DFT results

We ran LAK on r²SCAN geometries on an In atom (bonded to 6 O; 3.52 Å from the defect) at an O vacancy holding two H (charge 0; as two H on metals; the missing O was bonded to 2 In and 2 Ga; nearest metals Ga at 2.0 Å, Ga at 2.0 Å, In at 2.6 Å, In at 2.6 Å and Ga at 3.5 Å) in a-InGaO (In:Ga = 2:1) (remark: such values missed their lab check, which had only other elements; a learned potential made the glass) and found that its ¹¹⁵In nuclear quadrupole coupling constant (C_Q) is -250 MHz.
We ran LAK on r²SCAN geometries on an In atom (bonded to 5 O; 3.22 Å from the defect) at interstitial H (charge -1; as H on metal; nearest metals In at 1.7 Å, In at 3.1 Å, In at 3.1 Å, In at 3.2 Å and In at 3.5 Å) in In2O3 with an amorphous structure (remark: such values missed their lab check, which had only other elements; a learned potential made the glass; usually not the lowest form at this charge; includes a lasting rearrangement of the glass) and found that its ¹¹⁵In nuclear quadrupole coupling constant (C_Q) is 359 MHz.
When an In atom (bonded to 5 O at 2.06 to 2.21 Å) (the lower in coupling of 2 such) in a-InZnO (In:Zn = 5:1) (defect-free, melt-quenched sample 6) is calculated with LAK on r²SCAN geometries (remark: such values missed their lab check, which had only other elements; a learned potential made the glass), the ¹¹⁵In nuclear quadrupole coupling constant (C_Q) is -206 MHz.
We ran r²SCAN with semicore states on an In atom (bonded to 6 O at 2.09 to 2.40 Å) in amorphous In-Zn oxide (In:Zn = 2:1) (defect-free, quenched sample 5) (remark: such values missed their lab check, which had only other elements; a learned potential made the glass) and found that its ¹¹⁵In nuclear quadrupole coupling constant (C_Q) is 190 MHz.
When an In atom (bonded to 6 O; 2.64 Å from the defect) at interstitial H (charge +1; as a hydroxyl; nearest metals Zn at 2.5 Å, In at 2.6 Å, In at 2.6 Å, In at 3.3 Å and Zn at 3.4 Å) in amorphous InGaZnO_x (In/Ga/Zn molar ratio 4/1/1) is calculated with HSE06 on r²SCAN geometries (remark: such values missed their lab check, which had only other elements; a learned potential made the glass), the ¹¹⁵In nuclear quadrupole coupling constant (C_Q) is -249 MHz.
We ran LAK on r²SCAN geometries on an In atom (bonded to 5 O at 2.08 to 2.25 Å) in amorphous InGaZnO_x (In/Ga/Zn molar ratio 3/2/1) (defect-free, melt-quenched sample 7) (remark: such values missed their lab check, which had only other elements; a learned potential made the glass) and found that its ¹¹⁵In nuclear quadrupole coupling constant (C_Q) is 210 MHz.